When IrNiCuAl (space group F-43m) is calculated with N12, the lowest Γ-point phonon frequency excluding acoustic modes (imaginary reported as negative) is 173.5 cm-1.
We ran PET-MAD-S 1.6 (machine-learned potential) on Ti2AgCu (space group P4mm) and found that its incompressibility is 118 GPa.